First-principles data

formula, space group, theory, remark, result
ZnK2Cs2Sb2, "R-3m, No. 166", SOGGA, -, hole effective mass mh* harmonically averaged over directions 1.347 m_0; Voigt–Reuss–Hill shear modulus 6.35 GPa; Young's modulus E in the Hill approximation 16.20 GPa; elastic tensor component C11 21.67 GPa; elastic tensor component C12 8.10 GPa
LuYGe2O7, "C2, No. 5", r2SCAN+D3(BJ), -, hole effective mass mh* harmonically averaged over directions 2.155 m_0
Ga2CuAuO4, "P-6m2, No. 187", r2SCAN, -, hole effective mass mh* harmonically averaged over directions 0.469 m_0
GaCd2NaO4, "I-42m, No. 121", r2SCAN+rVV10, doubtful: it relaxed to a cell whose proportions differ from the given one's by over 8%, hole effective mass mh* harmonically averaged over directions 0.655 m_0
Cd2MgCaO4, "Cmmm, No. 65", HSE06, doubtful, hole effective mass mh* harmonically averaged over directions 0.686 m_0
BiLaRb2Te4, "P2/m, No. 10", mTASK, doubtful, hole effective mass mh* harmonically averaged over directions 0.746 m_0
ordered YIn0.5Ga0.5N2, "Amm2, No. 38", r2SCAN, -, hole effective mass mh* harmonically averaged over directions 1.719 m_0; maximum phonon frequency at Γ (simulation cell) 597.6 cm-1
GaAl5SbAs5, P3m1, MS2, -, hole effective mass mh* harmonically averaged over directions 0.305 m_0
BaIn2PbO6, R-3, HISS, doubtful, hole effective mass mh* harmonically averaged over directions 1.779 m_0
V2ScLuO8, "I-4, No. 82", r2SCAN, doubtful, hole effective mass mh* harmonically averaged over directions 1.982 m_0
TiZn2GeO6, "R3, No. 146", optB88-vdW, -, hole effective mass mh* harmonically averaged over directions 2.865 m_0; maximum phonon frequency at Γ (simulation cell) 728.6 cm-1
ordered Mg0.5Cd0.5SiSb2, "I-4, No. 82", r2SCAN, -, hole effective mass mh* harmonically averaged over directions 0.159 m_0; maximum phonon frequency at Γ (simulation cell) 336.1 cm-1
Al2GaP2Sb, "Imm2, No. 44", r2SCAN, -, hole effective mass mh* harmonically averaged over directions 0.260 m_0
CaCu2SiS3Se, "Cm, No. 8", r2SCAN+SOC, -, hole effective mass mh* harmonically averaged over directions 0.734 m_0
NiSiS3, C2/m, LDA, doubtful, hole effective mass mh* harmonically averaged over directions 1.717 m_0
ordered Ca0.5Ba0.5TiO3, "Amm2, No. 38", WC, -, hole effective mass mh* harmonically averaged over directions 1.253 m_0
SnSi5C6, C222, PBEsol, -, hole effective mass mh* harmonically averaged over directions 0.505 m_0; Voigt–Reuss–Hill shear modulus 161.1 GPa; Young's modulus E in the Hill approximation 382.8 GPa; ν_VRH 0.188; Vickers hardness (empirical model) 24.33 GPa
LuBr2Cl, "P1, No. 1", rVV10, -, hole effective mass mh* harmonically averaged over directions 0.976 m_0; Voigt–Reuss–Hill shear modulus 7.40 GPa; Young's modulus E in the Hill approximation 18.99 GPa; ν_VRH 0.283
cubic perovskite BaSiO3, -, LDA, doubtful, hole effective mass mh* harmonically averaged over directions 0.635 m_0
MgCaSe2, R3m, optB88-vdW, doubtful, hole effective mass mh* harmonically averaged over directions 1.298 m_0
AsSI, "C2/m, No. 12", r2SCAN+D3(BJ), -, hole effective mass mh* harmonically averaged over directions 0.523 m_0
ScLaF6, "Fm-3m, No. 225", PBEsol, doubtful, hole effective mass mh* harmonically averaged over directions 6.391 m_0
ordered Al0.75Ga0.25P0.5As0.25Sb0.25, "Pmm2, No. 25", r2SCAN, doubtful, hole effective mass mh* harmonically averaged over directions 0.372 m_0
Al4NP3, "P3m1, No. 156", LDA, -, hole effective mass mh* harmonically averaged over directions 0.429 m_0